* YSi₂, (110)-oriented slab, ~8 Å thick, outermost Y replaced by La: rev-vdW-DF2 workfunction 3.60 eV
* (0001)-oriented Ni₆Zn₈Ga surface in #148, film 9.7 angstroms in thickness: HSE (remark: doubtful: it includes the strain energy of another functional's geometry) γ_surf 1.21 J/m^2